Calculated properties

| crystal | method | remark | result |
|---|---|---|---|
| gas-phase reaction between MoOCl3 and SiH4 yielding the addition product MoH(SiH3O)Cl3 | r2SCAN-D4//ωB97X-D3(BJ) | not checked against measurements | enthalpy of reaction at 298 K -25.6 kJ/mol |
| gas-phase reaction SnMe3(OiPr) → SnHMe3 + Me2CO | ωB97M-V//PBE0-D3(BJ) | not checked against measurements | reaction enthalpy at 298 K 80.1 kJ/mol; free energy change ΔG for the reaction at 298 K, 1 bar 30 kJ/mol; free energy change ΔG for the reaction at 500 K, 1 bar -5 kJ/mol; free energy change ΔG for the reaction at 700 K, 1 bar -41 kJ/mol |
| gas-phase reaction SiHMe(OEt)2 → SiH2Me(OEt) + MeCHO | r2SCAN-D4//PBE0-D3(BJ) | not checked against measurements | reaction enthalpy at 298 K 178.0 kJ/mol |
| gas-phase reaction SiH3Cl + NH3 → SiH3(NH2) + HCl | CCSD(T)//PBE0-D3(BJ) | - | reaction enthalpy at 298 K 42.3 kJ/mol |